Q: What does unimolecular rate theory on r2SCAN-D4//PBE0-D3(BJ) give for gaseous ScCl3 (10 Pa in N2 diluent (100 Pa)) (remark: the same calculation in ωB97M-V missed its lab check on main-group rates; the vapour is mostly oligomers, which may decompose faster; faster routes may be missing)?
A: The common logarithm of the upper bound to the total single-step unimolecular thermal decomposition rate by the monomer route in s⁻¹ at 100 °C is -62.9, the common logarithm of the upper bound to the total single-step unimolecular thermal decomposition rate by the monomer route in s⁻¹ at 200 °C is -45.4, the common logarithm of the upper bound to the total single-step unimolecular thermal decomposition rate by the monomer route in s⁻¹ at 300 °C is -34.2 and the common logarithm of the upper bound to the total single-step unimolecular thermal decomposition rate by the monomer route in s⁻¹ at 400 °C is -26.3.

Task: estimate the unimolecular rate theory on r2SCAN-D4//PBE0-D3(BJ) result for gaseous Cu(Me-amd) (10 Pa in 100 Pa of N2, Me-amd: N,N'-dimethylacetamidinate) (remark: the same calculation in ωB97M-V missed its lab check on main-group rates; the vapour is mostly oligomers, which may decompose faster; faster routes may be missing).
Answer: common logarithm of the upper bound to the total single-step unimolecular thermal decomposition rate by the monomer route in s⁻¹ at 100 °C -29.9, common logarithm of the upper bound to the total single-step unimolecular thermal decomposition rate by the monomer route in s⁻¹ at 200 °C -18.3, common logarithm of the upper bound to the total single-step unimolecular thermal decomposition rate by the monomer route in s⁻¹ at 300 °C -10.8, common logarithm of the upper bound to the total single-step unimolecular thermal decomposition rate by the monomer route in s⁻¹ at 400 °C -5.9 and temperature at which an upper bound on the total one-step unimolecular decomposition rate by way of monomers reaches 0.01 s⁻¹ 525 °C

Task: estimate the unimolecular rate theory on PBE0-D3(BJ) result for gaseous ScBr3 (10 Pa in 100 Pa of N2) (remark: the same calculation in ωB97M-V missed its lab check on main-group rates; the vapour is mostly oligomers, which may decompose faster; faster routes may be missing).
Answer: common logarithm of the upper bound to the total single-step unimolecular thermal decomposition rate by the monomer route in s⁻¹ at 100 °C -51.3, common logarithm of the upper bound to the total single-step unimolecular thermal decomposition rate by the monomer route in s⁻¹ at 200 °C -36.3, common logarithm of the upper bound to the total single-step unimolecular thermal decomposition rate by the monomer route in s⁻¹ at 300 °C -26.6 and common logarithm of the upper bound to the total single-step unimolecular thermal decomposition rate by the monomer route in s⁻¹ at 400 °C -19.9

Q: What does unimolecular rate theory on CCSD(T)//PBE0-D3(BJ) give for gaseous NiCl2 (10 Pa in N2 diluent (100 Pa)) (remark: the same calculation in ωB97M-V missed its lab check on main-group rates; the vapour is mostly oligomers, which may decompose faster; faster routes may be missing; the program warned about an electronic state; a large T1 diagnostic)?
A: The common logarithm of the upper bound to the total single-step unimolecular thermal decomposition rate by the monomer route in s⁻¹ at 100 °C is -43.5, the common logarithm of the upper bound to the total single-step unimolecular thermal decomposition rate by the monomer route in s⁻¹ at 200 °C is -30.8, the common logarithm of the upper bound to the total single-step unimolecular thermal decomposition rate by the monomer route in s⁻¹ at 300 °C is -22.7 and the common logarithm of the upper bound to the total single-step unimolecular thermal decomposition rate by the monomer route in s⁻¹ at 400 °C is -17.5.